La (space group P6/mmm, No. 191), (21-30) face | DFT-PBE | vacuum work function 3.0 eV [experimental value: La (α, hexagonal, P63/mmc): work function 3.5 eV]
calcite-type AlBO3 (space group R-3c) | DFT-r2SCAN | self-trapped hole (STH) binding energy 0.62 eV | hole polaron level above the VBM 1.92 eV
SiO2: α-quartz with 1 N and 3 H added, in charge state +1, structure aaa6e0 | PBEsol | energy referenced to the starting point -6.30 eV
TlLaI4 (space group C2/m) | r2SCAN+rVV10 | volume per atom 46 Å³/atom
MgAu9 (space group P-3m1, No. 164), (10-11) face | DFT-r2SCAN | surface energy 0.9 J/m2
IrB2 (space group P63/mmc), (10-10) surface | r2SCAN+rVV10 | surface energy 1.9 J/m2
CaCo2Al4Si3 (space group P-3m1, No. 164) | DFT-r2SCAN | formation enthalpy -0.4 eV atom⁻¹
HfSi2PoO8 (space group C2/m, No. 12) | DFT-HSE06 | calculated minimum direct band gap 4.23 eV